Calculated properties

Calculations on the (112) surface plane of RuNbO4 (I41md) with r2SCAN yield an E_surf of 1.50 J/m^2.

With r2SCAN, we obtain for the (11-22) surface plane of Hf5Sn3C (P63/mcm) an E_surf of 1.64 J/m^2.

Calculations on the (100) surface plane of Ca2NiTeO6 (P21/c) with r2SCAN+U yield an E_surf of 1.34 J/m^2.

Calculations on the (110) surface plane of CuMg2AlSe4 (Pmn21) with r2SCAN+rVV10 yield an E_surf of 0.50 J/m^2.

With r2SCAN, we obtain for the (001) surface plane of Ge2Te3 (C2/m) an E_surf of 0.03 J/m^2.

Calculations on the (013) surface of KTaWO6 (Ima2) with r2SCAN yield an E_surf of 0.83 J/m^2.

Calculations on the (0001) surface plane of Nb2Ni3Ga (P63/mmc) with r2SCAN yield an E_surf of 2.17 J/m^2.

Calculations on the (116) surface plane of Sr2ZrPt7Ge3 (I-4m2) with r2SCAN yield an E_surf of 1.17 J/m^2.

With r2SCAN+rVV10, we obtain for the (011) surface plane of Na4PbBi3 (Pmma) (remark: perhaps lowered by a distortion) an E_surf of 0.40 J/m^2.

Calculations on the (011) surface plane of Ag2CuAsS4 (Pc) with r2SCAN+rVV10 yield an E_surf of 0.34 J/m^2.

Calculations on the (210) surface plane of SmAsTe (Pnma) with r2SCAN+rVV10 yield an E_surf of 0.93 J/m^2.

Calculations on the (221) surface of Y4PtZn (F-43m) with r2SCAN yield an E_surf of 1.19 J/m^2.

With r2SCAN, we obtain for the (101) surface plane of NdNiPt2Si (P4mm) (spin polarisation off) an E_surf of 1.71 J/m^2.

With r2SCAN, we obtain for the (113) surface plane of SrIrIn5 (P4/mmm) an E_surf of 0.78 J/m^2.

Calculations on the (112) surface of Ga2SiTe (I-42d) with r2SCAN+rVV10 (remark: may be polar) yield an E_surf of 0.91 J/m^2.

Calculations on the (20-1) surface plane of KSc5Se8 (C2/m) with r2SCAN+rVV10 yield an E_surf of 0.41 J/m^2.

With r2SCAN, we obtain for the (100) surface plane of HfVF6 (Fm-3m) an E_surf of 0.47 J/m^2.

Calculations on the (0001) surface plane of Y3C2 (P-3m1) with r2SCAN+rVV10 yield an E_surf of 0.67 J/m^2.

Calculations on the (0001) surface of PrZnGa (P63/mmc) with r2SCAN yield an E_surf of 1.24 J/m^2.

Calculations on the (103) surface plane of AgCdAlTe3 (I-42d) with r2SCAN yield an E_surf of 0.31 J/m^2.

With r2SCAN, we obtain for the (010) surface plane of TmTaB4 (Pbam) an E_surf of 2.76 J/m^2.

Calculations on the (01-2) surface plane of CuS2Br6 (P-1) with r2SCAN+rVV10 yield an E_surf of 0.18 J/m^2.

With r2SCAN, we obtain for the (100) surface plane of SrGaTaO5 (C2/c) an E_surf of 1.08 J/m^2.

With r2SCAN, we obtain for the (001) surface plane of Zn2SiS4 (I-4) (remark: may be polar) an E_surf of 1.26 J/m^2.

Calculations on the (110) surface plane of chalcopyrite AgGaTe2 with r2SCAN+rVV10 yield an E_surf of 0.40 J/m^2.

With r2SCAN+U, we obtain for the (0001) surface plane of NiGeO3 (R-3) an E_surf of 1.05 J/m^2.

Calculations on the (101) surface plane of FeB2 (Pnma) (spin polarisation off) with PBEsol yield an E_surf of 3.20 J/m^2.

Calculations on the (010) surface plane of double perovskite Ca2MgIrO6 with r2SCAN yield an E_surf of 1.32 J/m^2.

Calculations on the (10-10) surface of Ti5Si3N (P63/mcm) with r2SCAN yield an E_surf of 2.27 J/m^2.

Calculations on the (001) surface plane of AgMg2AlTe4 (I-42m) with r2SCAN yield an E_surf of 0.44 J/m^2.

Calculations on the (310) surface of Na2ZnSiTe4 (I-42m) with r2SCAN+rVV10 yield an E_surf of 0.43 J/m^2.

Calculations on the (310) surface plane of CeCdV2O8 (I-4m2) with r2SCAN+U (remark: may be polar) yield an E_surf of 0.69 J/m^2.